Computed values

With LAK on r²SCAN geometries, we obtain for a Zn atom (bonded to 5 O; 2.72 Å from the defect) at an O vacancy holding one H (charge -1; as H on metal; the missing O was bonded to 2 In and 1 Zn; nearest metals In at 1.8 Å, In at 1.9 Å, Zn at 2.2 Å, Ga at 2.8 Å and Ga at 3.0 Å) in amorphous InGaZnO4 (a-InGaZnO4) (remark: such values missed their lab check; a learned potential made the glass; the structure isn't a minimum in HSE06; it may ionize in a larger cell; metals trap two of the electrons, and in HSE06 such forms are almost never as stable as charge +1) a ⁶⁷Zn quadrupole coupling C_Q (eQV_zz/h) of 12.2 MHz.